Calculated properties

Compound	Symmetry	Theory	Calculated VBM–CBM gap [eV]
trigonal AcLiSbH	P3m1	HSE06	1.97